Simulation summary

When the electron-induced loss of a singly charged bromine cation from gas-phase SiF2ClBr leaving neutral SiF2Cl and 2 free electrons is calculated with CCSD(T)//ωB97X-D3(BJ) (remark: not checked against measurements), the thermochemical threshold at 0 K is 15.82 eV.

We ran r²SCAN with HSE06 band edges on a Nb_Ge center in zincblende Ge0.5Si0.5 (F-43m) and found that its most positive stable charge is 1 e and its minimum stable charge state is -1 e.

We ran RPBE ΔSCF on r²SCAN+rVV10 geometries on a C atom (bonded to 2 N, and to O of the surface) of intact adsorbed 1,3-dimethylimidazol-2-ylidene on O(2×2)/Ru(0001) surface with hcp-site O at 1/4 ML coverage (θ = 0.99 nm⁻²) (remark: not checked against measurements; a bond of the surface opens) and found that its core-level C 1s binding-energy shift (relative to C bonded to 2 N in gaseous IMe, after adding the adsorbate-free surface's work function) is 2.73 eV.

We ran r²SCAN on the interstitial-interstitial B–N complex in Cu (Fm-3m) (supercell size: 108 sites) (remark: not checked against measurements; the lone B has another site of nearly the same energy) and found that its E_bind for the most energetically favourable geometry found (positive if bound) is 0.331 eV.

When the gas-phase reaction Hf(MeCp)2(CH3)2 + cyclo[CH2SiH2CH2SiH2] → Hf(CH2SiH2CH2SiH2CH3)(MeCp)2(CH3) (second reactant: a molecular model of a carbosilane ring of two Si; surface modeled: a low-k organosilicate) is calculated with r²SCAN-D4//ωB97X-D3(BJ) (remark: not checked against measurements; another of the model's groups binds in the highest saddle, which may lie too low), the 298 K activation enthalpy for the singlet channel measured from the separated-reactant asymptote is 156.2 kJ mol⁻¹.

We ran B2GP-PLYP-D3(BJ)//ωB97X-D3(BJ) on the gas-phase dissociative ionization e⁻ + Te2 → Te⁺ + Te + 2 e⁻ (parent molecule: ditellurium) (remark: not checked against measurements) and found that its thermochemical threshold at 0 K is 11.33 eV.

When a Ga atom (bonded to 4 O at 1.83 to 1.87 Å) in amorphous oxide with a metal composition of In:Ga:Zn = 2:1:3 (melt-quench model no. 2, without defects) is calculated with r²SCAN (remark: such values missed their lab check; a learned potential made the glass), the C_Q (e²qQ/h) of ⁷¹Ga is -8.4 MHz and the asymmetry parameter of the nuclear quadrupole interaction is 0.75.

We ran r²SCAN ΔSCF on r²SCAN+rVV10 geometries on a surface Ni atom (bonded to 5 Si, and to Al of the adsorbate; 0.1 Å below the adsorbate-free surface's top heavy atom) beside reacted AlEt3 (split into C4H10Al (on Ni) and C2H5 (on Si)) on bare NiSi(010), in the setting Pnma, whose b is the shortest axis (coverage 0.89 per nm²) (remark: its lab check passed, but had no case like this; the thin slab distorts; the surface is metastable, as it has a lower form; its calibration, in a metal, may not carry over; other products may be lower) and found that its Ni 2p3/2 core-level binding energy (CLBE, Fermi-level reference, aligned to one measured peak) is 853.19 eV.

We ran scalar-relativistic r²SCAN on an isolated pair of neutral Cu and Ba atoms (lowest electronic state found) and found that its splitting between the two lowest-energy electron configurations found (R = 0.45 Å) is 0.67 eV, its splitting between the two lowest-energy electron configurations found (R = 0.5 Å) is 0.33 eV, its splitting between the two lowest-energy electron configurations found (R = 0.6 Å) is 0.29 eV, its splitting between the two lowest-energy electron configurations found (R = 0.7 Å) is 0.04 eV, its splitting between the two lowest-energy electron configurations found (R = 0.8 Å) is 0.06 eV and its splitting between the two lowest-energy electron configurations found (R = 0.9 Å) is 0.63 eV.

When a Si_O center in ordered Hf0.5Zr0.5O2 (Cmmm) (at the 4g position coordinated by 1 Hf and 2 Zr atoms, mean bond length 2.10 Å) is calculated with HSE (remark: a charge may not be stable; the host's gap may be too narrow), the trap level Et − Ev (3-/2-) is 4.72 eV, the trap depth Ec − Et (3-/2-) is 0.60 eV, the trap level Et − Ev (4-/3-) is 4.85 eV and the trap depth Ec − Et (4-/3-) is 0.46 eV.

We ran LAK ΔSCF on r²SCAN geometries on an In atom (neighbours O at 2.10, 2.13, 2.14, 2.28 and 2.37 Å; H at 1.91 Å; nearest metal Ga at 3.04 Å; 1.91 Å from the defect) at an O vacancy holding one H (charge -1; as H on metal; the missing O was bonded to 3 In and 1 Zn; nearest metals In at 2.2 Å, In at 2.2 Å, Zn at 2.3 Å, In at 2.3 Å and Ga at 3.2 Å) in amorphous oxide with a metal composition of In:Ga:Zn = 4:2:3 (remark: not checked against measurements; a learned potential made the glass; it may ionize in a larger cell; metals trap two of the electrons, and in HSE06 such forms are almost never as stable as charge +1; without the cell's charged background, about 0.2 eV higher per unit of positive charge) and found that its XPS chemical shift ΔEb of the In 3d level relative to its mean in the defect-free film is 0.20 eV.

When cyclo[CH(CH2CH3)CH2CH2CH2CH2]/CsCl-type RuSi(110) (Ru/Si termination) is calculated with rev-vdW-DF2 (remark: this method missed its lab check on binding energies), the harmonic free energy of adsorption at 10 Pa and 200 °C is 0.51 eV, the harmonic free energy of adsorption at 10 Pa and 300 °C is 0.78 eV and the harmonic free energy of adsorption at 10 Pa and 400 °C is 1.04 eV.

When one Rh atom on a perfect GaS monolayer without a substrate is calculated with r²SCAN+rVV10 (remark: this method missed its lab check; may not be converged), the ETS − E_free atom for penetration through the sheet is -2.17 eV and the energy of the penetration transition state referenced to bulk Rh is 3.61 eV.

We ran RPBE on rescaled r²SCAN geometries on a free-standing wire, 0.48 nm across and running along [001], of Mo2N (I41/amd) (12 atoms per unit cell, composition Mo8N4, T = 300 K, transport along the wire axis) (remark: not checked against measurements) and found that its Sharvin conductance is 2.74 G₀, its ballistic conductance normalised to cross-sectional area is 1.16 ×10¹⁵ S/m², its bulk-normalized ballistic conductance per area is 1.34, its σ/σ_bulk (same constant τ) is 1.57 and its majority-spin fraction of the ballistic conductance is 61 %.

We ran LDA on KNbO3 perovskite ((001) epilayer, +1% equibiaxial strain, Amm2, pseudocubic axes chosen so that a ≤ b) (remark: not checked against measurements; the cell is polar, so this may be a frozen ferroelectric's response) and found that its P_ionic from formal oxidation states is 23.6 μC/cm2.

When the gas-phase abstraction pathway from SiH3Cl + H to SiH3 + HCl is calculated with PW6B95-D3(BJ)//ωB97X-D3(BJ), the enthalpy change from reactants to products at 298 K is 25.9 kJ mol⁻¹.

When CrB-type VB (Cmcm) (after r2SCAN structural relaxation, unit cell with c < a < b) is calculated with PBEsol + Boltzmann transport with a constant mean free path (remark: the same calculation in r2SCAN missed its lab check), the low-field ordinary Hall constant at 295 K for a field applied along the a direction (positive if hole-like) is -5.48 ×10⁻¹⁰ m³/C, the ordinary RH (B ∥ b, B → 0, 295 K) is -2.90 ×10⁻¹⁰ m³/C, the RH (ordinary, B → 0, B ∥ c, T = 295 K, negative if electron-like) is -8.03 ×10⁻¹⁰ m³/C and the direction-averaged ordinary low-field Hall coefficient RH at 295 K (negative for electrons) is -5.47 ×10⁻¹⁰ m³/C.

When an individual molybdenum atom adsorbed on the (111) surface of rhodium under an equibiaxial compressive strain of 3% is calculated with transition-state theory on PBEsol (remark: not checked against measurements), the per-path rate constant for hopping in the lowest-barrier direction at 25 °C is 3.1e+06 s⁻¹, the per-path rate constant for hopping in the lowest-barrier direction at 100 °C is 5.1e+07 s⁻¹, the per-path rate constant for hopping in the lowest-barrier direction at 250 °C is 1.2e+09 s⁻¹ and the per-path rate constant for hopping in the lowest-barrier direction at 400 °C is 7.3e+09 s⁻¹.

We ran r²SCAN on an O atom (bonded to 1 In and 2 Ga; 2.83 Å from the defect) at an O vacancy holding one H (charge -1; as H on metal; the missing O was bonded to 3 Ga; nearest metals Ga at 1.6 Å, In at 1.8 Å, Ga at 2.1 Å, Ga at 3.1 Å and Ga at 3.4 Å) in amorphous In-Ga mixed oxide with a molar In-to-Ga ratio of 1:5 (remark: not checked against measurements; a learned potential made the glass; metals trap two of the electrons, and in HSE06 such forms are almost never as stable as charge +1; without the cell's charged background, about 0.2 eV higher per unit of positive charge; with the core hole its sign may differ) and found that its initial-state O 1s core-level binding energy shift relative to the O average in the defect-free film is -0.92 eV and its ΔEB(O 1s, initial state) with respect to the same site in the defect-free cell is -0.85 eV.

When self-trapped holes (a peroxide at charge +2) in amorphous In-Ga oxide (In:Ga = 3:1) (mean over sites at the top of the valence band) is calculated with r²SCAN (remark: a learned potential made the glass; not checked against measurements, and a related check on crystals missed), the trap depth Ec − Et (0/2+) is 1.07 eV and the trap level Et − Ev (0/2+) is 0.23 eV.

When O vacancy in the vicinity of the a-In3GaZn2O8/a-HfO2 interface (6.0 Å into the amorphous HfO2 from interface 2, total charge +1, reaction: H in the O vacancy → the vacancy + H on a nearby anion) is calculated with HSE (remark: one path at one site in one model; may include a change elsewhere in the stack; not checked against measurements), the forward reaction barrier is 2.85 eV.

When the reaction Al(N(CH3)2)2(Cp)* → Al(N(CH3)2)(Cp)* + N(CH3)2* on Al/Sc-terminated Al3Sc(111) is calculated with RPBE//rev-vdW-DF2, the Ea from the adsorbed reactant is 0.60 eV and the apparent activation energy relative to the gas-phase reactant is 0.45 eV.

When the breaking of the B-O bond in a cluster model of B2O3, B(OH)2-OB(OH)2, on reaction with HF2⁻ in the aqueous phase (associative pathway, 3 additional explicit waters, etchant concentration 1 mol/L) is calculated with DLPNO-CCSD(T)/CBS//B3LYP-D4 plus ωB97M-V/SMD solvation (remark: this method missed its lab check; the change with temperature is unreliable), the log10 of the Eyring rate constant per bond (s⁻¹) at 80 °C and 1 M etchant is 2.7.

We ran harmonic transition-state theory on rev-vdW-DF2 on the reaction Si3H8* → SiH3SiH2* + SiH3* on Si-terminated tetragonal MoSi2(112) precovered with 12.1 O per nm² (1.24 nm² cell) (remark: this method missed its lab check on clean surfaces' barriers; the layer has a lower arrangement that the search missed; the surface itself rearranges; may include a further rebuilding of the surface; a lower path, on which other bonds change too, may exist; only an estimate, as no saddle converged) and found that its log10(reaction probability per collision from the gas) at 300 °C, site blocking by the layer ignored is -9.5.